Calculated properties

Task: estimate the r²SCAN result for ordered ZrIn0.5Ga0.5 (P4/mmm).
Answer: lowest optical phonon frequency at Γ (imaginary shown as negative) 96.88 cm^-1

Q: What does B3PW91 give for BaNa4As2 (R-3m)?
A: The volume is 27.3 A^3/atom.